DFT results

delafossite CoPdO₂ (No. 166), under 10 GPa | r²SCAN | change in cell volume -4.015 %
MgTe (No. 136), under 0.5 GPa | r²SCAN | change in cell volume -1.483 %
PtS (P42/mmc), at 9 GPa | r²SCAN | change in cell volume -5.712 %
ordered In₀.₅Al₀.₅N (No. 166), under 6 GPa | r²SCAN | change in cell volume -2.501 %
Ti2CoAl3 (R-3m), at 4 GPa | r²SCAN | change in cell volume -2.617 %
2H-MoTe2 (P63/mmc), at 1 GPa | r2SCAN+rVV10 | change in cell volume -2.586 %
ordered CoPt₄Zn₀.₅Cd₀.₅ (No. 139), under 10 GPa | r²SCAN | change in cell volume -3.967 %
Ag2ZnSnS4 (I-4), at 2 GPa | HSE06 | change in cell volume -3.180 %
wurtzite CdSe (P63mc), at 4 GPa | r²SCAN | change in cell volume -6.402 %
SnGe3C2 (P3m1), at 2.5 GPa | r²SCAN | change in cell volume -2.286 %
NbLi₃O₄ (No. 139), under 3 GPa | r²SCAN | change in cell volume -2.583 %
AgScSe₂ (No. 164), under 2 GPa | PBEsol | change in cell volume -2.462 %
Cu₃Rh₂ (No. 139), under 4 GPa | r²SCAN | change in cell volume -1.959 %
chalcopyrite AlAgSe₂, under 0.5 GPa | r²SCAN | change in cell volume -0.825 %
B₂NP (No. 115), under 2 GPa | r²SCAN | change in cell volume -0.847 %
MoN (No. 194), under 1.5 GPa | r²SCAN | change in cell volume -0.401 %